First-principles data

Q: What does DFT (PBEsol) give for wurtzite beryllia (P6₃mc, No. 186) (+2% biaxial strain parallel to (101̄0))?
A: The strain energy per atom is 7.812 meV per atom and the half-trace of the in-plane stress tensor (compression negative) is 9.221 GPa.

Q: What does rev-vdW-DF2 give for SiP (R-3m) (+1% biaxial strain in the (0001) plane)?
A: The strain energy per atom is 2.438 meV per atom and the half-trace of the in-plane stress tensor (compression negative) is 1.880 GPa.

Task: estimate the r2SCAN+D3(BJ)-ATM+SOC result for MgZn₂SeTe₂ (Imm2, No. 44) (applied [100]–[010] shear of +2.25%).
Answer: strain energy per atom 0.574 meV per atom and shear stress 0.295 GPa

Task: estimate the DFT (r2SCAN) result for Ba2Cu2Cd2S5 (C2/m) (+1% uniaxial strain along [001]).
Answer: strain energy per atom 0.413 meV per atom and σ (uniaxial, tension positive) 0.554 GPa

Q: What does DFT (r2SCAN) give for CsY₂TlSe₄ (P6̄m2, No. 187) (+0.5% strain applied along the [0001] axis)?
A: The strain energy per atom is 0.151 meV per atom and the σ (uniaxial, tension positive) is 0.315 GPa.

Q: What does r2SCAN+rVV10 give for wurtzite magnesium selenide (P6₃mc, No. 186) (-4.5% biaxial strain parallel to (101̄0))?
A: The strain energy per atom is 23.53 meV per atom and the half-trace of the in-plane stress tensor (compression negative) is -3.116 GPa.

Q: What does MACE-MPA-0+D3(BJ) (machine-learned potential) give for H₂HgNCl (Pmma, No. 51) (+1% strain applied along the [010] axis)?
A: The strain energy per atom is 0.120 meV per atom and the σ (uniaxial, tension positive) is 0.246 GPa.

Task: estimate the PET-OMat-S+D3(BJ) (machine-learned potential) result for Al₄SiC₄ (P6₃mc, No. 186) (+3% strain applied along the [11̄00] axis).
Answer: strain energy per atom 9.397 meV per atom and σ (uniaxial, tension positive) 8.967 GPa